Computed values

Q: What does r²SCAN give for MgB2S4O16 (space group C2/c)?
A: The C44 is 23.1 GPa, the C55 is 41.2 GPa, the C66 is 27.2 GPa, the C15 is -16.9 GPa, the C25 is 0.4 GPa and the C35 is -10.7 GPa.

Task: estimate the r²SCAN+rVV10 result for PtRh2Te6 (space group P-31m).
Answer: C11 128 GPa, C12 60.9 GPa, C13 34.5 GPa, C33 65.6 GPa, C44 24.8 GPa and C15 6.8 GPa

Task: estimate the r²SCAN result for IrIn3 (space group Pnma).
Answer: C11 136 GPa, C12 85.2 GPa, C13 87.6 GPa, C22 197 GPa, C23 80.0 GPa and C33 137 GPa

Task: estimate the r²SCAN result for orthorhombic TiVB3 (space group No. 63).
Answer: C44 256 GPa, C55 282 GPa and C66 246 GPa

Task: estimate the r²SCAN+rVV10 result for monoclinic C9H7AgBF4N7 (space group No. 11).
Answer: C46 -1.4 GPa

Q: What does r²SCAN give for YNbRh2Sb2 (space group Pmn21)?
A: The C44 is 59.3 GPa, the C55 is 62.3 GPa and the C66 is 58.1 GPa.

Q: What does r²SCAN give for AgPd2AuO4 (space group P2/m)?
A: The C11 is 229 GPa, the C12 is 108 GPa, the C13 is 134 GPa, the C22 is 239 GPa, the C23 is 108 GPa and the C33 is 201 GPa.

Q: What does r²SCAN give for diamond-cubic Ge?
A: The C11 is 126 GPa, the C12 is 44.1 GPa and the C44 is 67.3 GPa.
Measurements on Ge (Fd-3m) find a C11 of 128.9 GPa (cubic, single crystal), a C12 of 48.3 GPa (diamond, 300 K) and a C44 of 68.3 GPa (diamond, 298 K, ultrasound).

Q: What does r²SCAN+rVV10 give for H2BOF3 (space group P21/c)?
A: The C44 is 15.9 GPa, the C55 is 19.6 GPa, the C66 is 17.9 GPa, the C15 is 7.4 GPa, the C25 is -1.5 GPa and the C35 is 6.7 GPa.

Task: estimate the r²SCAN+rVV10 result for triclinic Na2Ni(CN)4·3H2O (space group No. 2).
Answer: C44 12.5 GPa, C55 4.9 GPa, C66 7.1 GPa, C14 0.2 GPa, C15 0.5 GPa and C16 -0.3 GPa

Q: What does r²SCAN+U give for triclinic MgVF6 (space group No. 2)?
A: The C24 is 23.5 GPa, the C25 is 2.2 GPa, the C26 is -1.7 GPa, the C34 is 0.3 GPa, the C35 is 0.0 GPa and the C36 is -1.2 GPa.

Task: estimate the r²SCAN result for tetragonal HfRh4Ga3 (space group No. 123).
Answer: C11 295 GPa, C12 150 GPa, C13 183 GPa, C33 252 GPa, C44 81.4 GPa and C66 116 GPa

Task: estimate the r²SCAN result for hexagonal Y2RhAl3 (space group No. 194).
Answer: C11 176 GPa, C12 55.8 GPa, C13 64.1 GPa, C33 203 GPa and C44 72.3 GPa

Task: estimate the r²SCAN result for orthorhombic TiMo2Ga (space group No. 40).
Answer: C11 367 GPa, C12 122 GPa, C13 116 GPa, C22 303 GPa, C23 171 GPa and C33 289 GPa

Q: What does r²SCAN give for orthorhombic UMn5P3 (space group No. 62)?
A: The C11 is 187 GPa, the C12 is 65.1 GPa, the C13 is 34.1 GPa, the C22 is 186 GPa, the C23 is 64.9 GPa and the C33 is 212 GPa.

Q: What does r²SCAN give for orthorhombic La2GaSn (space group No. 38)?
A: The C11 is 106 GPa, the C12 is 36.8 GPa, the C13 is 27.4 GPa, the C22 is 93.5 GPa, the C23 is 38.2 GPa and the C33 is 111 GPa.

Task: estimate the r²SCAN result for trigonal SrCaMg2Sn2 (space group No. 156).
Answer: C11 91.8 GPa, C12 26.7 GPa, C13 20.9 GPa, C33 47.0 GPa, C44 36.8 GPa and C14 2.7 GPa

Q: What does r²SCAN give for trigonal Sr3Al2HfO8 (space group No. 164)?
A: The C11 is 208 GPa, the C12 is 74.7 GPa, the C13 is 53.0 GPa, the C33 is 266 GPa, the C44 is 48.1 GPa and the C14 is -1.4 GPa.

Q: What does r²SCAN give for LiEuP4O12 (space group C2/c)?
A: The C44 is 36.1 GPa, the C55 is 33.1 GPa, the C66 is 17.1 GPa, the C15 is 10.4 GPa, the C25 is 5.9 GPa and the C35 is 16.1 GPa.

Q: What does r²SCAN give for cubic La2Y2Rh3 (space group No. 199)?
A: The C11 is 114 GPa, the C12 is 43.0 GPa and the C44 is 19.3 GPa.

Task: estimate the r²SCAN result for tetragonal ScNi5P (space group No. 123).
Answer: C11 267 GPa, C12 157 GPa, C13 122 GPa, C33 282 GPa, C44 74.3 GPa and C66 98.4 GPa

Q: What does r²SCAN give for Y4CoGa3 (space group Pmm2)?
A: The C44 is 42.2 GPa, the C55 is 35.8 GPa and the C66 is 64.9 GPa.

Q: What does r²SCAN give for orthorhombic TaCo3Zn2 (space group No. 65)?
A: The C44 is 117 GPa, the C55 is 114 GPa and the C66 is 53.2 GPa.

Task: estimate the r²SCAN result for Ni5AuTe8 (space group F-43m).
Answer: C11 108 GPa, C12 64.9 GPa and C44 28.2 GPa